DFT results

ZnF2(110), reaction Zn* + 2 F* + 2 Htfac(g) → Zn vacancy + Zn(tfac)2(g) + 2 HF(g) (tfac = trifluoroacetylacetonate) at a top Zn atom (originally bonded to 5 F), surface area of 1.65 nm² per cell by RPBE//r²SCAN+rVV10 (remark: r2SCAN+rVV10 missed its lab check on which materials etch) => overall reaction energy per removed atom 1.26 eV